Computed values

(OF2)(SF6) (Cc) by r²SCAN+rVV10 -> mean atomic volume 13.0 Å^3/atom